Task: estimate the RPBE result for a B2 IrAl(110) slab.
Answer: RPBE adsorption energy of Cl -0.606 eV

Task: estimate the RPBE result for a tetragonal intermetallic CoOsAl2(111) slab (space group P4/mmm, no. 123).
Answer: RPBE adsorption energy of Cl -1.014 eV

Q: What does RPBE give for an orthorhombic intermetallic LiMg3Zn(010) slab (space group Cmcm, no. 63)?
A: The RPBE adsorption energy of Cl is -1.79 eV.

Task: estimate the RPBE result for cubic intermetallic Y6Zn23 (space group Fm-3m, no. 225).
Answer: RPBE adsorption energy of Cl -2.70 eV and difference in adsorption energy (Cl minus OH) calculated with the RPBE functional -0.502 eV

Task: estimate the RPBE result for a tetragonal intermetallic FeRhAl2(111) slab (space group P4/mmm, no. 123).
Answer: RPBE adsorption energy of Cl -0.851 eV

Q: What does RPBE give for the (01-11) surface of LiMgIn (space group P3m1) (slab: large)?
A: The RPBE adsorption energy of Cl is -1.97 eV, the energy of adsorption of OH (GGA-RPBE) is -1.54 eV and the difference in adsorption energy (Cl minus OH) calculated with the RPBE functional is -0.435 eV.

Task: estimate the RPBE result for a tetragonal barium magnesium germanide BaMg4Ge3(102) slab (space group P4/mmm, no. 123).
Answer: RPBE adsorption energy of Cl -1.844 eV

Task: estimate the RPBE result for the (121) surface of NiZn4 (space group I4/m) (slab: large) (remark: relaxed again to a volume 9% larger than its try's).
Answer: RPBE adsorption energy of Cl -0.59 eV, energy of adsorption of OH (GGA-RPBE) 0.15 eV and difference in adsorption energy (Cl minus OH) calculated with the RPBE functional -0.748 eV

Q: What does RPBE give for the (111) surface of FeCo7 (space group Fm-3m)?
A: The RPBE adsorption energy of Cl is -1.171 eV.

Task: estimate the RPBE result for the (100) surface of Mg3Ni2Ga (space group Fd-3m) (slab: large).
Answer: RPBE adsorption energy of Cl -2.038 eV

Task: estimate the RPBE result for a cubic nickel aluminum silicide Ni4Al3Si(211) slab (space group Im-3m, no. 229) (slab: large).
Answer: RPBE adsorption energy of Cl -1.312 eV

Q: What does RPBE give for a hexagonal La10Sb3Te3(10-10) slab (space group P-62m, no. 189) (slab: large)?
A: The RPBE adsorption energy of Cl is -2.61 eV.

Task: estimate the RPBE result for an orthorhombic intermetallic ScMg2In3(131) slab (space group Cmmm, no. 65) (slab: large).
Answer: RPBE adsorption energy of Cl -1.84 eV, energy of adsorption of OH (GGA-RPBE) -1.46 eV and difference in adsorption energy (Cl minus OH) calculated with the RPBE functional -0.385 eV